At the derived from perturbation theory for the dielectric response (r²SCAN) level, P₂Se₂S (#1) shows a birefringence in the layer plane of 0.322.
At the derived from perturbation theory for the dielectric response (r²SCAN) level, LiPH₂S₂ (#12) shows a birefringence in the layer plane of 0.130.
According to derived from perturbation theory for the dielectric response (r²SCAN), PtHf2N2I4 (C2/m) has a birefringence in the layer plane of 0.545.
At the derived from perturbation theory for the dielectric response (r²SCAN) level, Hg₂SCN (#12) shows a birefringence in the layer plane of 1.678.